First-principles data

[LDA] hexagonal WMoTe4 (P-6m2), substitutional iron on the molybdenum site, substitution level 1/4: total magnetic moment per cell = 2 Bohr magnetons, maximum local spin moment = 1.996 Bohr magnetons
[GGA-PBE] monoclinic Sc3AlInN5 (Cm), neutral missing scandium atom (site 3 of 3), cell size N_atoms = 30 (remark: doubtful: the moment doesn't fit the electron count, so bands are partly filled on this k-mesh): total magnetic moment per cell = 1.122 Bohr magnetons, maximum local spin moment = 0.118 Bohr magnetons
[r²SCAN] monoclinic Na3In2CoO6 (C2/m), substitutional nitrogen on the oxygen site (6-fold site), 16.7% N doping: total magnetic moment per cell = 1 Bohr magnetons, maximum local spin moment = 0.454 Bohr magnetons
[GGA-PBE] β-GaAlO3 (C2/m), substitutional nitrogen on the oxygen site (next to 3 Al and 1 Ga), 5.56% N doping: total magnetic moment per cell = 1 Bohr magnetons, maximum local spin moment = 0.441 Bohr magnetons
[r²SCAN] tetragonal MoPO5 (P4/n), neutral missing phosphorus atom, cell size N_atoms = 28: total magnetic moment per cell = 1.001 Bohr magnetons, maximum local spin moment = 0.135 Bohr magnetons
[GGA-PBE] monoclinic GeSi2N4 (Cc), substitutional chromium on the germanium site, substitution level 1/4: total magnetic moment per cell = 2 Bohr magnetons, maximum local spin moment = 1.705 Bohr magnetons
[LDA] rhombohedral ScBi2GaO6 (R3), substitutional lead on the bismuth site (site 1 of 2), substitution level 1/8: total magnetic moment per cell = 1 Bohr magnetons, maximum local spin moment = 0.268 Bohr magnetons
[r²SCAN] post-perovskite CaIrO3, neutral boron interstitial defect, cell size N_atoms = 30 (remark: doubtful): total magnetic moment per cell = 1.039 Bohr magnetons
[GGA-PBE] sulvanite Cu3NbS4, substitutional chlorine on the sulfur site, 12.5% Cl doping (remark: doubtful: the moment doesn't fit the electron count, so bands are partly filled on this k-mesh): total magnetic moment per cell = 0.769 Bohr magnetons, maximum local spin moment = 0.407 Bohr magnetons
[GGA-PBEsol] rhombohedral Cs2HF (R-3m), neutral missing hydrogen atom, cell size N_atoms = 28: total magnetic moment per cell = 1 Bohr magnetons, maximum local spin moment = 0.012 Bohr magnetons
[GGA-PBEsol] 21R-SiC (R3m), B substituting for C (site 1 of 7), 4.76% B (remark: doubtful): total magnetic moment per cell = 0.183 Bohr magnetons, maximum local spin moment = 0.031 Bohr magnetons
[r²SCAN] tetragonal AlPO4 (I-4), neutral missing phosphorus atom, biaxial ε∥ = -1% on (001), 48 atoms/cell: total magnetic moment per cell = 5 Bohr magnetons, maximum local spin moment = 1.066 Bohr magnetons
[GGA-PBEsol] BN, substitutional silicon on the boron site in a sheet, 11.1% Si doping: total magnetic moment per cell = 1 Bohr magnetons, maximum local spin moment = 0.243 Bohr magnetons
[rev-vdW-DF2] 3R-MoS2, neutral antisite molybdenum on the sulfur sublattice (site 2 of 2), biaxial ε∥ = -1% on (0001), 36 atoms/cell: total magnetic moment per cell = 2 Bohr magnetons, maximum local spin moment = 1.472 Bohr magnetons
[GGA-PBE] Ga5AlP6 (P3m1), Zn substituting for Al, 1 in 4 (remark: doubtful): total magnetic moment per cell = 0.306 Bohr magnetons, maximum local spin moment = 0.024 Bohr magnetons
[LDA] rhombohedral GaAlS3 (R3c), neutral missing gallium atom, cell size N_atoms = 40 (remark: doubtful: the moment doesn't fit the electron count, so bands are partly filled on this k-mesh): total magnetic moment per cell = 0.511 Bohr magnetons, maximum local spin moment = 0.041 Bohr magnetons
[LDA] monoclinic GaAl5P4Sb2 (Cm), substitutional magnesium on the aluminum site (site 3 of 5), 20% Mg doping (remark: doubtful): total magnetic moment per cell = 0.000 Bohr magnetons, maximum local spin moment = 0.000 Bohr magnetons
[GGA-PBEsol] triclinic GeSiN2O (P1), substitutional antimony on the germanium site, substitution level 1/7 (remark: doubtful: it relaxed to a cell whose proportions differ from the given one's by over 8%): total magnetic moment per cell = 1 Bohr magnetons, maximum local spin moment = 0.218 Bohr magnetons
[GGA-PBEsol] trigonal SrMg2Sb2 (P-3m1), substitutional aluminum on the magnesium site, substitution level 1/12 (remark: doubtful): total magnetic moment per cell = 0.241 Bohr magnetons, maximum local spin moment = 0.005 Bohr magnetons
[HSE] SiGe (P21), neutral H interstitial, 32-atom cell (remark: doubtful): total magnetic moment per cell = 0.000 Bohr magnetons, maximum local spin moment = 0.000 Bohr magnetons
[HSE] hexagonal BP (P6_3/mmc), neutral missing phosphorus atom, cell size N_atoms = 48: total magnetic moment per cell = 1 Bohr magnetons, maximum local spin moment = 0.032 Bohr magnetons
[GGA-PBE] monoclinic Sr4AlTaO8 (C2/m), substitutional nitrogen on the oxygen site (next to 1 Ta), 12.5% N doping: total magnetic moment per cell = 1 Bohr magnetons
[GGA-PBEsol] trigonal RbLi2H3 (P-3m1), substitutional magnesium on the lithium site, 12.5% Mg doping (remark: doubtful): total magnetic moment per cell = 0.210 Bohr magnetons, maximum local spin moment = 0.011 Bohr magnetons
[r²SCAN+D4] ZnAl2Se4 (I-4), neutral Zn vacancy, 35-atom cell: total magnetic moment per cell = 2 Bohr magnetons, maximum local spin moment = 0.202 Bohr magnetons